## Ba2AlO4 (I4/mmm)
SCAN+rVV10 results
formation enthalpy: -2.9 eV/atom

## h-BN
GFN1-xTB (tight binding) results
electron effective mass m*: 0.71 m_0

## Sc4In3N7 (I4mm)
DFT (r2SCAN) results
electron effective mass m*: 0.31 m_0

## tetragonal AgCuAl2S4 (I-42m), 20 GPa
DFT (r2SCAN) results
electron effective mass m*: 0.48 m_0

## monoclinic C4H5N2O3P (P21/c), 1 GPa
M05-2X results
calculated E_gap: 6.9 eV

## Fe2MnNi (Fm-3m)
SevenNet-l3i5 (machine-learned potential) results
formation enthalpy: 0.0 eV/atom

## PtZn2Ge (P63/mmc), +1.5% biaxial strain in the (0001) plane
DFT (PBEsol) results
calculated E_gap: 0.0 eV

## trigonal CdZrN2 (P3m1)
vdW-DF3-opt1 results
hole conductivity effective mass (directional harmonic mean): 0.415 m_0